Calculated properties

r2SCAN-D4/SMD//B3LYP-D4 predicts that the aqueous reaction SiF₃-N(SiH₃)₂ + HF₂⁻ (Si–N scission, SiN_x cluster model) (microsolvated by 6 extra waters, 1 mol/L etchant, associative route) (remark: this method missed its lab check; rough, as its top isn't a saddle; ωB97M-V's Si-N barriers are far below those from measured etch rates) has an effective activation Gibbs energy at 25 °C (maximum rise above the lowest preceding minimum, reactants included) of 39.2 kJ mol⁻¹ and a log₁₀(k_TST/s⁻¹) per bond (25 °C, [etchant] = 1 M) of 5.9.

r2SCAN ΔSCF on r2SCAN+rVV10 geometries predicts that a surface As atom (bonded to In, and to 2 O of the adsorbate; 0.5 Å above the adsorbate-free surface's top heavy atom) beside reacted O3 (split into O2 (on As and Ga) and O (on As and Ga)) on clean (110) surface of In₀.₅Ga₀.₅As (at a coverage of 0.69/nm²) (remark: its lab check passed, but had no case like this; the alloy is an ordered stand-in; other products may be lower) has an As 3d5/2 CLS relative to the substrate component of 1.95 eV, an As 3d5/2 initial-state shift vs. the substrate line of 1.36 eV and a core-hole screening contribution to the As 3d5/2 BE shift relative to the substrate signal of 0.59 eV.

B2GP-PLYP-D3(BJ)//ωB97X-D3(BJ) predicts that gaseous V(SMe)4 (name: tetrakis(methanethiolato)vanadium) (remark: not checked against measurements) has an EA_v of 1.18 eV and an adiabatic electron affinity (AEA) of 1.72 eV.

rev-vdW-DF2 predicts that the band of the Si-N stretch of NH2 bonded to Si (2 modes per cell) at the reacting site after the step N-H* + Hf(NMe2)4 → N-Hf(NMe2)3* + HNMe2 on amorphous Si3N4 with 4.3 NH2 and 4.3 NH per nm² (1.2 nm² cell) (remark: such values missed their lab check in r2SCAN+rVV10; one small patch, and a learned potential made the glass; the product may have lower forms) has an intensity-weighted ⟨ν̃_harm⟩ of 797 cm^-1.

LAK ΔSCF on r2SCAN geometries predicts that an In atom (neighbours O at 2.14, 2.17, 2.23, 2.26 and 2.35 Å; H at 1.85 Å; nearest metal Zn at 3.11 Å; 1.85 Å from the defect) at interstitial H (charge -1; as H on metal; nearest metals In at 1.8 Å, In at 2.0 Å, Ga at 3.2 Å, Zn at 3.3 Å and Ga at 3.5 Å) in amorphous In-Ga-Zn oxide (In:Ga:Zn = 3:1:1) (remark: not checked against measurements; a learned potential made the glass; usually not the lowest form at this charge; without the cell's charged background, about 0.2 eV higher per unit of positive charge) has an In 3d BE shift vs. mean In BE of the defect-free film of -0.07 eV.

r²SCAN predicts that polar orthorhombic (Pca21) ZrO2 with Al on 3.12% of the cation sites and H on 1.56% of the anion sites (stress-free, one quasi-random Zr31AlO63H cell, uniform polarization reversal with the polar and spacer layers swapping roles) (remark: not checked against measurements) has a switching barrier Eb of 38.6 meV per formula unit, an energy difference between the reversed and initial states at fixed dopant positions of 15.8 meV per formula unit and a Ps along c (ΔP/2) of 48.1 μC/cm².

HSE06+D3(BJ)//r2SCAN+rVV10 gives a single In adatom on bare Ge(100), with buckled dimers (p(2×2)) (remark: the same calculation in r2SCAN+rVV10 missed its lab check on metal adatoms; may depend on the cell and k-mesh) an adatom binding energy relative to the free atom (negative = bound) of -2.410 eV.

HSE gives F on O's site next to Sr on Hf's site in monoclinic HfO2 (P21/c) (charge 0, spin 1/2, on the O site with 3 Hf at a mean 2.08 Å, about C1 symmetry) (remark: this charge is never the stable one) a net spin magnetization summed over all F sites of 0.00 electrons, a net spin magnetization summed over all Hf sites of -0.03 electrons, a net spin magnetization summed over all O sites of 1.01 electrons and a net spin magnetization summed over all Sr sites of 0.02 electrons.

B3LYP-D4/C-PCM with no outer waters predicts that [Ru(HO₂)₂(H₂O)₄]²⁺(aq) (octahedral, triplet, ligand bound by 2 O, protonated at O ×2; ligand, in any protonation state: peroxide) (remark: a ligand is largely a radical, so the oxidation state is only formal) has an O–H bond length of the H with the most positive partial charge of 0.975 Å, a vibrational ZPE of 360.0 kJ mol⁻¹ and a coordination number of ruthenium of 6.

r2SCAN ΔSCF on r2SCAN+rVV10 geometries predicts that a Cl atom (in Cl2Mo; bonded to Mo, and to 3 Ta of the surface) of reacted MoCl5 (split into Cl2Mo (on Ta) and 3 × Cl (on Ta)) on bare θ-TaN(0001), ending in Ta (at a coverage of 1.12/nm²) (remark: not checked against measurements; the surface is metastable, as it has a lower form; other products may be lower) has a Cl 2p3/2 binding energy shift relative to Cl bonded to H in gas-phase HCl (work function of the adsorbate-free surface added) of -1.58 eV, a Cl 2p3/2 BE shift, initial-state part (adsorbate-free surface WF added, reference: Cl bonded to H in gas-phase HCl) of 2.65 eV and a Cl 2p3/2 BE shift due to final-state effects, referenced to Cl bound to H in HCl vapor (WF of the adsorbate-free surface added to the BE) of -4.23 eV.

r2SCAN+rVV10 predicts that WF6 adsorbed on a free monolayer of MoSe2 (coverage 0.66 per nm², intact) has a deformation energy of the substrate of 0.00 eV, a distortion energy of the adsorbate, E_dist,ads of 0.00 eV, an interaction term of the adsorption energy, with adsorbate and surface in their deformed geometries of -0.29 eV and a non-local dispersion part of the adsorption energy of -0.22 eV.

r2SCAN+rVV10 predicts that the reaction O-GaEt2* + H2 → O-GaHEt* + C2H6 (co-reactant's ligand exchange; following O-H* + GaEt3 → O-GaEt2* + C2H6; the grafted Ga is bonded to one O and one OH of the surface) on low-cristobalite SiO₂(101) carrying 4.9 single (Q³) SiOH groups per 100 Å² (1.63 nm² surface cell) has a d(Ga–H) of the new bond in the product of 1.56 Å.

harmonic transition-state theory on rev-vdW-DF2 predicts that CH₃CH(CH₂)O* → CH₃CHCH₂* + O* on Si/Ti-terminated Ti₅Si₃(0001) (remark: this method missed its lab check on barriers; the program warned about an electronic state; an adsorbed atom has sunk below the surface; no saddle, as the path falls straight to the products) has a 300 °C reverse rate constant per site at unit coverages, log10(k/s⁻¹) of -10.2.

PBEsol ΔSCF on HSE06 geometries gives an In atom (bonded to 4 O at 2.07 to 2.25 Å; 2.3 Å from the defect's centre; 5.9 Å into the amorphous InGaZnO4 from the other interface) at an O vacancy (charge +2; 6.4 Å into the amorphous InGaZnO4 from the interface) in a stack of amorphous Al2O3 on amorphous InGaZnO4 (remark: atoms' shifts narrowly missed their lab check; one small model of the interface; includes a wider rearrangement of the stack; atoms move off their sites; the defect has rebonded away from its first site) an In 3d core-level shift with respect to the mean binding energy in the interior of a-InGaZnO₄ without the defect of 0.74 eV, an initial-state (IS) core-level shift ΔEIS of In 3d, with the mean binding energy inside the defect-free amorphous InGaZnO₄ taken as zero of 0.84 eV and a final-state contribution to the In 3d core-level shift relative to the mean line inside defect-free amorphous InGaZnO₄ of -0.10 eV.

r²SCAN predicts that F at an interstitial site in amorphous In-Ga-Zn oxide (In:Ga:Zn = 2:1:2 at. ratio) (q = -1, F bonded as fluoride to Zn at 1.94 Å, Zn at 2.15 Å and In at 2.36 Å) (remark: a learned potential made the glass) has a highest harmonic vibrational frequency of the defect atoms (host fixed) of 370 cm^-1 and a net charge on that F (Bader partitioning) of -0.78 e.

HSE gives a Fe atom occupying a Hf lattice site in zircon-type HfSiO₄ (charge +1, spin 7/2, about C1 symmetry, nucleus: O with 1 Si at 1.66 Å and 1 Hf at 2.13 Å, 2.82 Å from the atom with the most spin) a site-projected net spin of p character (PAW sphere) of 0.589 electrons.

optB88-vdW//rev-vdW-DF2 gives an adlayer of Cp on Al-terminated D023-ZrAl3(110) (1.47 nm² surface supercell) (remark: not checked against measurements) an E_f per adsorbate at 0.7 nm⁻² (average, referenced to CH₄(g) and H₂(g)) of 4.82 eV, an E_f per adsorbate at 1.4 nm⁻² (average, referenced to CH₄(g) and H₂(g)) of 4.82 eV, an E_f per adsorbate at 2.0 nm⁻² (average, referenced to CH₄(g) and H₂(g)) of 4.83 eV, an E_f per adsorbate at 2.7 nm⁻² (average, referenced to CH₄(g) and H₂(g)) of 4.91 eV, an E_f per adsorbate at 3.4 nm⁻² (average, referenced to CH₄(g) and H₂(g)) of 5.09 eV and an E_f per adsorbate at 4.1 nm⁻² (average, referenced to CH₄(g) and H₂(g)) of 5.20 eV.

HSE predicts that Li on Al's site next to Si on Al's site in wurtzite AlN (P63mc) (in its lowest form at each charge) (remark: the spin is unsure; not checked against measurements) has a lowest principal elastic dipole moment at charge +1 and EF = Ev (positive sign: defect expands the lattice) of -2.9 eV, an intermediate principal component of the defect elastic dipole in charge state +1, Fermi energy at the valence-band maximum, positive for a defect that expands the host of 0.7 eV and a P1 in the +1 charge state for EF = Ev (elastic dipole principal values ordered P1 ≥ P2 ≥ P3, positive for dilatation of the crystal) of 5.1 eV.

r²SCAN gives O at the coincidence boundary between Cu (111) and Mo (110) (most favorable interstitial site, one solute per 1.11 nm² of interface, 10:8 coincidence of surface cells, twist angle 5.3°, in-plane strains of 0.3% and -1.7% in Mo) (remark: not checked against measurements; an idealized interface, with no sites tried inside the Mo) a segregation energy relative to an interstitial site in bulk Cu (negative = favorable segregation) of -1.61 eV.

r²SCAN gives a Zn atom (bonded to 4 O; 3.65 Å from the defect) at an O vacancy holding one H (charge -1; as H on metal; the missing O was bonded to 2 In and 2 Zn; nearest metals In at 2.2 Å, In at 2.3 Å, Zn at 2.4 Å, Ga at 2.9 Å and Zn at 3.0 Å) in non-crystalline In–Ga–Zn oxide with [In]:[Ga]:[Zn] = 2:1:3 (remark: such values missed their lab check; a learned potential made the glass; it may ionize in a larger cell; metals trap two of the electrons, and in HSE06 such forms are almost never as stable as charge +1) a nuclear quadrupole coupling constant C_Q of ⁶⁷Zn of 30.8 MHz and an electric field gradient asymmetry parameter of 0.09.

r²SCAN gives a Zn atom (neighbours O at 1.93, 1.94, 1.96 and 2.08 Å; nearest metal Zn at 2.67 Å; 3.89 Å from the defect) at interstitial H (charge +1; as a hydroxyl; nearest metals Zn at 2.4 Å, Zn at 2.5 Å, Zn at 2.5 Å, Zn at 2.6 Å and Zn at 2.6 Å) in amorphous InZnO_x (In/Zn = 1/5) (remark: not checked against measurements; a learned potential made the glass; includes a lasting rearrangement of the glass; without the cell's charged background, about 0.2 eV higher per unit of positive charge; with the core hole its sign may differ) a Zn 1s binding energy shift in the initial-state approximation, relative to the Zn mean in the pristine film of -0.10 eV and a Zn 1s BE shift (initial state only, same atom, defective minus pristine) of 0.22 eV.

a mean-field microkinetic model on rev-vdW-DF2 (worse than guessing on published processes) predicts that thermal ALD of Mo on Mo(321) using MoO₂(acac)2 followed by B₂H₆ (doses: 10 Pa for 2 s then 100 Pa for 10 s, with 5 s purges, acac: acetylacetonate) (remark: this model missed its lab check; every site acts as a step edge in the model; the precursor already loosens a ligand as it lands; the model has no sink for the precursor's carbon, so any that stays limits growth; saturation is unsure, as dense layers rebuild the surface; no growth of Mo, with solid B6O favoured; that may be false, as this functional puts deposition too far uphill) has a net per-cycle Mo growth at 100 °C of 0.00 atoms/nm².

detailed balance with unit sticking on optB88-vdW//rev-vdW-DF2 predicts that cyclo[CH₂CH₂CH₂CH₂CH₂CH₂CH₂CH₂]* on Al/Cu-terminated θ CuAl₂ (101) (remark: the same calculation in rev-vdW-DF2 missed its lab check on binding energies) has a desorption rate constant at 200 °C, log10(k/s⁻¹) of 10.1, a desorption rate constant at 300 °C, log10(k/s⁻¹) of 11.1 and a desorption rate constant at 400 °C, log10(k/s⁻¹) of 11.8.

G0W0@ωB97X-D3(BJ)//ωB97X-D3(BJ) predicts that gaseous IrH(CO)2 (name: dicarbonylhydridoiridium) (remark: not checked against measurements) has an EB of occupied level 7 (numbered from the HOMO, degenerate levels grouped) of 16.1 eV, an EB of occupied level 8 (numbered from the HOMO, degenerate levels grouped) of 17.1 eV, an EB of occupied level 9 (numbered from the HOMO, degenerate levels grouped) of 19.0 eV, an EB of occupied level 10 (numbered from the HOMO, degenerate levels grouped) of 19.6 eV and an EB of occupied level 11 (numbered from the HOMO, degenerate levels grouped) of 35.0 eV.

HSE06 (partly with r2SCAN force constants) + T-matrix and Boltzmann transport predicts that a Si interstitial in bixbyite In₂O₃ (N_defect = 1e20 cm^-3, charge state +4, free-carrier scattering omitted) (remark: the same calculation in r2SCAN missed its lab check on dopants that give free carriers; the defect's scattering is probably a little low) has a drop in κ_lat at T = 300 K of 36 % and a defect contribution to the thermal resistivity at 300 K of 45 m K/kW.

binary-encounter-Bethe (BEB) theory on G0W0 levels//ωB97X-D3(BJ) gives gaseous LaOBr (name: bromooxolanthanum) (remark: not checked against measurements) a σ_ion (total, electron impact, 70 eV) of 12.9 Å², a σ_ion (total, electron impact, 100 eV) of 12.3 Å², a σ_ion (total, electron impact, 200 eV) of 9.48 Å², a σ_ion (total, electron impact, 500 eV) of 5.44 Å² and a σ_ion (total, electron impact, 1000 eV) of 3.26 Å².

PBEsol on HSE06 geometries gives the Mg–O complex (Mg_C–O_C) in C (Fd-3m) (charge -1, spin 1/2, about Cs symmetry, nucleus: C with 4 C at 1.53 to 1.55 Å, 2.34 Å from the atom with the most spin) a ¹³C isotropic hyperfine parameter a_iso of 24.2 MHz, a ¹³C anisotropic hyperfine parameter b (A∥ = a + 2b) of 2.88 MHz and a Voronoi atomic spin population ρ of 0.025 electrons.

r²SCAN predicts that the Hf site occupied by Y in a stack of amorphous HfO₂ between two TiN(001) contacts (N = 8.6×10¹³ cm⁻², 2.4 Å from the electrode's outermost plane at interface 1, site with 1 N and 5 O bonds) (remark: one site in one model; not checked against measurements) has a formation enthalpy at the electrode's Fermi level, hcp yttrium and hcp hafnium references of -0.75 eV.

r2SCAN on r2SCAN+rVV10 geometries gives an O atom (bonded to C and Si, and to Zr of the surface; one of 3 alike) of intact adsorbed Si(OEt)4 on (-111)-oriented monoclinic ZrO₂ after surface hydroxylation (4.5 × 10¹⁴ OH/cm² in bridging sites) (at a coverage of 0.75/nm²) (remark: a bond of the surface opens) a ground-state q_Bader(O) of -1.37 e, a final-state Bader charge of O, including the core-hole charge of -0.80 e, a Bader electrons gained by the adsorbate upon core-hole creation (overestimates the charge transfer) of 0.16 and a full span of initial-state O 1s XPS shifts within the set of like atoms (highest − lowest) of 0.25 eV.

r²SCAN predicts that an O atom (bonded to 2 In and 1 Ga; to 1 In and 2 Ga without the defect; 1.65 Å from the defect) at an O vacancy holding one H (charge +1; as H on metal; the missing O was bonded to 1 In and 2 Ga; nearest metals Ga at 2.0 Å, In at 2.1 Å, Ga at 2.2 Å, Ga at 3.1 Å and In at 3.6 Å) in non-crystalline In–Ga–Zn oxide with [In]:[Ga]:[Zn] = 1:4:1 (remark: not checked against measurements; a learned potential made the glass; without the cell's charged background, about 0.2 eV higher per unit of positive charge; with the core hole its sign may differ) has an O 1s binding energy shift in the initial-state approximation, relative to the O mean in the pristine film of -0.40 eV and an O 1s BE shift (initial state only, same atom, defective minus pristine) of -0.18 eV.

r2SCAN on r2SCAN+rVV10 geometries gives the reaction La-O + H2O → La-OH + H-O of one molecule with one La-O bond in a-La₂Hf₂O₇ (at one 2.5 Å La–O bond chosen for a low-energy product, with the attacked La bonded to 7 O and the leaving O bonded to 2 Hf and 1 La at 105° and 108° to the bond) (remark: barely checked against measurements; a learned potential made the glass; other bonds change too; probably about 0.2 eV too low, to judge by coupled cluster on molecules; the search is unsure in glasses with a metal; next to no barrier is left with zero-point energy; the attacked bond doesn't fully break) an Ea (from the molecule's lowest state next to the bond) of 0.12 eV.

ωB97M-V/SMD//B3LYP-D4 with 12 explicit outer waters gives aqueous [Ce(C5H7O2)(H2O)6]³⁺ (square antiprismatic, singlet, ligand bound by 2 carbonyl O; ligand, in any protonation state: acetylacetonate) a total IAO charge on the outer water molecules of 0.75 e.